compound	symmetry	case	theory	remark	result
α-cristobalite SiO2(101) with 4.9 single silanols per nm²	-	O atom (in C9H17N2O3Zr; bonded to C and O; accepting an H bond from O; one of 2 alike) of the adsorbed product of the step O-Zr(C5H5)(NMe2)2* + O3 → O-Zr(NMe2)2(C5H5O3)* (earlier: ZrCp(NMe2)3 binds at O-H and loses NMe2 as HNMe2), coverage 0.61 per nm²	r²SCAN ΔSCF on r²SCAN+rVV10 geometries	not checked against measurements; the product may have lower forms; less sure, as electrons probably drifted into a level that the hole pulls down	O 1s binding energy shift relative to O bonded to O in gas-phase O₃ -2.47 eV; final-state part of ΔBE(O 1s) vs. O bonded to O in O₃(g) -2.22 eV
monoclinic HfO2	P21/c	C on O's site next to Sn on Hf's site, charge +2, on the O site with 3 Hf at 2.04 to 2.14 Å, atom: O with 1 C at 1.44 Å and 2 Hf at 2.16 to 2.17 Å, 1.4 Å from the defect	PBEsol ΔSCF on r²SCAN geometries	such values missed their lab check	ΔEB(O 1s) relative to the same site in the perfect lattice 1.77 eV; O 1s core-level binding energy shift relative to the average over O sites in the perfect crystal 1.53 eV